{"formula": "bare Cu(100) slab", "case": "N atom (bonded to N, and to 2 Cu of the surface) of intact adsorbed N2O, coverage 0.99 per nm²", "xc": "r2SCAN on r2SCAN+rVV10 geometries", "remark": "at best metastable, as a reacted form is lower", "ground-state q_Bader(N) [e]": -0.52, "QTAIM charge of N in the presence of the core hole, including the hole's charge [e]": -0.76, "extra electrons in the adsorbate's Bader volumes with the core hole relative to the ground state (overestimate of charge transfer)": 0.86}
{"formula": "4H-silicon carbide", "case": "pair made of boron incorporated on the carbon sublattice and a silicon monovacancy (B(C)–V(Si)), on the hexagonal site of Si and the quasi-cubic site of C, net spin 1 μB at charge +2 and 0 μB at charge +1, in a metastable form at charge +1", "xc": "HISS + one-dimensional multiphonon theory with HSE06 coupling", "remark": "it has rearranged away from the named sites; a lower state was found; one charge is never the lowest (negative U); the same atoms are lower as another defect; other routes probably dominate; such values missed their lab check badly, and real capture can be far faster", "direct MPE electron capture cross section at 300 K (initial charge +2) [cm²]": 1.2e-21}
{"formula": "dissociative electron ionisation of isolated Cr(CO)5(N2) (products: Cr(CO)5, N2⁺, 2 e⁻)", "xc": "PBE0-D3(BJ)//ωB97X-D3(BJ)", "thermochemical reaction threshold ΔE(0 K) [eV]": 16.67}
{"formula": "monoclinic hafnia", "sg": "P2_1/c", "case": "pair made of sulfur incorporated on the oxygen sublattice and an oxygen monovacancy (S(O)–V(O)), charge -1, spin 1/2, on the O site with 3 Hf at a mean 2.08 Å and the O site with 3 Hf at a mean 2.08 Å, about C1 symmetry, nucleus: Hf with 7 O at 2.05 to 2.24 Å, 3.38 Å from the atom with the most spin", "xc": "HSE06", "remark": "hardly checked against measurements for such a metal; this charge is never the stable one; the orbital term is left out, and may be large; the isotropic part lacks core polarization", "¹⁷⁷Hf isotropic hyperfine parameter a_iso [MHz]": 14.8, "dipolar ¹⁷⁷Hf hyperfine coupling constant T (A∥ = a_iso + 2T) [MHz]": 0.50}